DFT results

We ran PBE+D3 on Ge2CO2 [I-4m2] (+0.5% biaxial strain in the (001) plane) and found that its lowest optical phonon at the zone centre (negative if imaginary) is 168.4 cm⁻¹. When Na6CSe [Pmmm] is calculated with PET-OMAD-S (machine-learned potential) (remark: without LO-TO splitting), the highest zone-center phonon frequency is 307 cm-1. We ran DFT-LDA on AgSb₃ [Pm-3m] (remark: doubtful) and found that its mean Fermi velocity is 6.963 10⁵ m/s. We ran GLLB-SC on SnZnSe₂ [R3m] and found that its hole mass (harmonic mean over directions) is 0.479 m_e. When Ga3AlAs4 [Amm2] (-4.5% uniaxial strain along [001]) is calculated with HSE06@PBE, the calculated band gap is 0.99 eV. In the lab, Ga0.75Al0.25As (alloy, F-43m) shows a band gap of 1.81 eV (film, 300 K, direct, reflectivity). We ran GGA-PBEsol on Zr3Bi [P63/mmc] and found that its volume is 22.2 Å³/atom. When rutile VO₂ ((001) biaxial strain, ε∥ = +1%, ε⊥ = 0) is calculated with GGA-PBE (remark: doubtful), the density of states within about 0.2 eV of the Fermi level is 0.870 states/eV per atom. When KH3F4 [R-3c] (+4.5% uniaxial strain along [1-100]) is calculated with GGA-PBE, the mean electron effective mass is 0.61 m_e.